DFT results

crystal; symmetry; case; method; remark; result
LaCuS2; Pnma; -; vdW-DF-C09; doubtful: it includes the strain energy of another functional's geometry; formation energy from the elements -1.51 eV/atom
AuCu₅Pt₆; Immm; -; r2SCAN; -; formation energy from the elements -0.11 eV/atom
Ni₇W; P-6m2; -; WC; -; DOS near EF (about ±0.4 eV) 1.303 states/eV per atom
AgAu₅Cu₁₀; Immm; -; GAM; -; formation energy from the elements 0.00 eV/atom
AuAg6Zn2; C2/m; (110) surface, 11.4 Å film; HSE06; -; calculated energy gap 0.00 eV
Ba₄Ge₉Si₃; Cm; -; PET-MAD-S 1.6 (machine-learned potential); -; V/N 24.8 Å³/atom
Co₃Pd; I4/mmm; -; PET-OMat-S (machine-learned potential); -; formation energy from the elements 0.07 eV/atom
zinc-blende indium(III) phosphide; -; Co_In, 1 in 16; optB88-vdW; doubtful; total magnetization of the cell 2.086 Bohr magnetons